Calculated properties

Fe1 K1 Se2 [C2/c] was studied in r²SCAN+rVV10, where its average on-site harmonic force constant for potassium equals 23 N/m, its average on-site harmonic force constant for iron equals 176 N/m and its average on-site harmonic force constant for selenium equals 107 N/m.

Tb2Co2I [P63/mmc] was studied in r2SCAN meta-GGA, where its average on-site harmonic force constant for terbium equals 84 N/m, its average on-site harmonic force constant for cobalt equals 124 N/m and its average on-site harmonic force constant for iodine equals 52 N/m.

Cu1 Mn2 O12 P3 [P-1] was studied in r²SCAN+U, where its average on-site harmonic force constant for copper equals 147 N/m, its average on-site harmonic force constant for manganese equals 414 N/m, its average on-site harmonic force constant for phosphorus equals 948 N/m and its average on-site harmonic force constant for oxygen equals 352 N/m.

Ba1 O3 Pt1 Sr1 [C2/m] was studied in r2SCAN meta-GGA, where its average on-site harmonic force constant for barium equals 109 N/m, its average on-site harmonic force constant for strontium equals 116 N/m, its average on-site harmonic force constant for platinum equals 358 N/m and its average on-site harmonic force constant for oxygen equals 144 N/m.

Within r2SCAN meta-GGA, Ni3 Pt1 Si4 [P2_1/m] is found to have an average on-site harmonic force constant for nickel of 160 N/m, an average on-site harmonic force constant for platinum of 216 N/m and an average on-site harmonic force constant for silicon of 167 N/m.

Within r2SCAN meta-GGA, Rh2 Th1 [P6_3/mmc] is found to have an average on-site harmonic force constant for thorium of 136 N/m and an average on-site harmonic force constant for rhodium of 72 N/m.

Within r2SCAN meta-GGA, Al1 F1 Ge1 Sr1 [P4/nmm] is found to have an average on-site harmonic force constant for strontium of 91 N/m, an average on-site harmonic force constant for aluminum of 115 N/m, an average on-site harmonic force constant for germanium of 116 N/m and an average on-site harmonic force constant for fluorine of 73 N/m.

Hg1 O4 W1 [C2/c] was studied in r2SCAN meta-GGA, where its average on-site harmonic force constant for mercury equals 189 N/m, its average on-site harmonic force constant for tungsten equals 812 N/m and its average on-site harmonic force constant for oxygen equals 263 N/m.

Within r2SCAN meta-GGA, α-Na2PtO3 [C2/c] is found to have an average on-site harmonic force constant for sodium of 83 N/m, an average on-site harmonic force constant for platinum of 604 N/m and an average on-site harmonic force constant for oxygen of 210 N/m.

Within r²SCAN+rVV10, F4 Ge1 Zn1 [C2/c] is found to have an average on-site harmonic force constant for zinc of 179 N/m, an average on-site harmonic force constant for germanium of 161 N/m and an average on-site harmonic force constant for fluorine of 94 N/m.

Cr2 F12 Mg1 [P-1] was studied in r²SCAN+U+rVV10, where its average on-site harmonic force constant for magnesium equals 174 N/m, its average on-site harmonic force constant for chromium equals 711 N/m and its average on-site harmonic force constant for fluorine equals 170 N/m.

Within r2SCAN meta-GGA, Cd2 Ge1 P4 Sn1 [I-4] is found to have an average on-site harmonic force constant for cadmium of 93 N/m, an average on-site harmonic force constant for tin of 185 N/m, an average on-site harmonic force constant for germanium of 200 N/m and an average on-site harmonic force constant for phosphorus of 166 N/m.

K3BiTe3 [P213] was studied in r²SCAN+rVV10, where its average on-site harmonic force constant for potassium equals 27 N/m, its average on-site harmonic force constant for bismuth equals 102 N/m and its average on-site harmonic force constant for tellurium equals 58 N/m.

Within r²SCAN+rVV10, Bi2 Eu1 Mg2 [P-3m1] is found to have an average on-site harmonic force constant for europium of 55 N/m, an average on-site harmonic force constant for magnesium of 63 N/m and an average on-site harmonic force constant for bismuth of 87 N/m.

Within r2SCAN meta-GGA, alpha-Zr is found to have an average on-site harmonic force constant for zirconium of 102 N/m.

Ba2 F6 Sr1 [Immm] was studied in r2SCAN meta-GGA, where its average on-site harmonic force constant for barium equals 123 N/m, its average on-site harmonic force constant for strontium equals 112 N/m and its average on-site harmonic force constant for fluorine equals 61 N/m.

Ho1 Nb1 O6 Sr2 [P2_1/c] was studied in r2SCAN meta-GGA, where its average on-site harmonic force constant for strontium equals 106 N/m, its average on-site harmonic force constant for holmium equals 265 N/m, its average on-site harmonic force constant for niobium equals 436 N/m and its average on-site harmonic force constant for oxygen equals 170 N/m.

Within r2SCAN meta-GGA, Al1 Ir1 O6 Y1 [P-31c] is found to have an average on-site harmonic force constant for yttrium of 163 N/m, an average on-site harmonic force constant for aluminum of 288 N/m, an average on-site harmonic force constant for iridium of 792 N/m and an average on-site harmonic force constant for oxygen of 236 N/m.

Within r2SCAN meta-GGA, KCuO [I4/mmm] is found to have an average on-site harmonic force constant for potassium of 43 N/m, an average on-site harmonic force constant for copper of 200 N/m and an average on-site harmonic force constant for oxygen of 192 N/m.

Al1 Ti1 Zr2 [Fm-3m] was studied in r2SCAN meta-GGA, where its average on-site harmonic force constant for zirconium equals 124 N/m, its average on-site harmonic force constant for titanium equals 79 N/m and its average on-site harmonic force constant for aluminum equals 100 N/m.

Within r2SCAN meta-GGA, Ag3 Au1 S2 [I4_132] is found to have an average on-site harmonic force constant for silver of 42 N/m, an average on-site harmonic force constant for gold of 113 N/m and an average on-site harmonic force constant for sulfur of 100 N/m.

Within r²SCAN+U, BaCoV2O8 [P-3] is found to have an average on-site harmonic force constant for barium of 66 N/m, an average on-site harmonic force constant for cobalt of 504 N/m, an average on-site harmonic force constant for vanadium of 724 N/m and an average on-site harmonic force constant for oxygen of 242 N/m.

B2 Ba1 La1 O6 [C2/c] was studied in r2SCAN meta-GGA, where its average on-site harmonic force constant for barium equals 62 N/m, its average on-site harmonic force constant for lanthanum equals 112 N/m, its average on-site harmonic force constant for boron equals 536 N/m and its average on-site harmonic force constant for oxygen equals 257 N/m.

Mg1 Na1 Sb1 [P4/nmm] was studied in r²SCAN+rVV10, where its average on-site harmonic force constant for sodium equals 20 N/m, its average on-site harmonic force constant for magnesium equals 75 N/m and its average on-site harmonic force constant for antimony equals 85 N/m.

Ca1 Fe2 P2 [I4/mmm] was studied in r2SCAN meta-GGA, where its average on-site harmonic force constant for calcium equals 57 N/m, its average on-site harmonic force constant for iron equals 194 N/m and its average on-site harmonic force constant for phosphorus equals 160 N/m.

SrAu2Te2 [P-3m1] was studied in r²SCAN+rVV10, where its average on-site harmonic force constant for strontium equals 58 N/m, its average on-site harmonic force constant for gold equals 63 N/m and its average on-site harmonic force constant for tellurium equals 102 N/m.

Ba1 Cu1 O5 Y2 [Pnma] was studied in r2SCAN meta-GGA, where its average on-site harmonic force constant for barium equals 95 N/m, its average on-site harmonic force constant for yttrium equals 240 N/m, its average on-site harmonic force constant for copper equals 209 N/m and its average on-site harmonic force constant for oxygen equals 146 N/m.

Cl1 Ga1 O1 [Pmmn] was studied in r²SCAN+rVV10, where its average on-site harmonic force constant for gallium equals 240 N/m, its average on-site harmonic force constant for oxygen equals 235 N/m and its average on-site harmonic force constant for chlorine equals 103 N/m.

Within r2SCAN meta-GGA, Nd1 Pd3 S4 [Pm-3n] is found to have an average on-site harmonic force constant for neodymium of 85 N/m, an average on-site harmonic force constant for palladium of 140 N/m and an average on-site harmonic force constant for sulfur of 148 N/m.

Al16 Ir7 Zr6 [Fm-3m] was studied in r2SCAN meta-GGA, where its average on-site harmonic force constant for zirconium equals 140 N/m, its average on-site harmonic force constant for iridium equals 193 N/m and its average on-site harmonic force constant for aluminum equals 150 N/m.

Ag1 B3 O5 [Pna2_1] was studied in r2SCAN meta-GGA, where its average on-site harmonic force constant for silver equals 63 N/m, its average on-site harmonic force constant for boron equals 558 N/m and its average on-site harmonic force constant for oxygen equals 440 N/m.

Within r2SCAN meta-GGA, B2 O5 Th1 [C2/c] is found to have an average on-site harmonic force constant for thorium of 304 N/m, an average on-site harmonic force constant for boron of 641 N/m and an average on-site harmonic force constant for oxygen of 348 N/m.